Computed values

Task: estimate the scalar-relativistic r2SCAN result for an isolated system of one neutral neon atom and one neutral chromium atom (in the lowest electronic state located).
Answer: E(next) − E(lowest) for the electron configurations found at R = 0.6 Å 0.15 eV, E(next) − E(lowest) for the electron configurations found at R = 0.7 Å 0.21 eV, E(next) − E(lowest) for the electron configurations found at R = 0.8 Å 0.46 eV, E(next) − E(lowest) for the electron configurations found at R = 0.9 Å 0.51 eV, E(next) − E(lowest) for the electron configurations found at R = 1 Å 0.32 eV and E(next) − E(lowest) for the electron configurations found at R = 1.4 Å 0.67 eV

Q: What does r2SCAN ΔSCF give for a Ga atom (neighbours O at 1.82, 1.83, 1.86 and 1.94 Å; nearest metal In at 2.91 Å; 2.67 Å from the defect) at interstitial H (charge +1; as a hydroxyl; nearest metals Zn at 2.4 Å, In at 2.6 Å, Ga at 2.7 Å, In at 3.1 Å and In at 3.1 Å) in amorphous oxide with a metal composition of In:Ga:Zn = 3:1:1 (remark: not checked against measurements; a learned potential made the glass; without the cell's charged background, about 0.2 eV higher per unit of positive charge)?
A: The gallium 2p core-level binding energy minus its mean value in the film without defects is 0.27 eV.